Calculated properties

Q: What does DD-PBE0 on HSE06 geometries give for Zn on B's site in c-BN (charge 0, spin 1/2, about C3v symmetry, nucleus: B with 4 N at 1.53 to 1.57 Å, 1.53 Å from the atom with the most spin, mean of 3 alike)?
A: The isotropic hyperfine parameter a for ¹¹B is -15.3 MHz, the dipolar hyperfine coupling T of ¹¹B (A∥ = a_iso + 2T) is 1.52 MHz, the nuclear quadrupole coupling constant of ¹¹B is 0.33 MHz and the atomic spin population (Voronoi partitioning) is -0.005 electrons.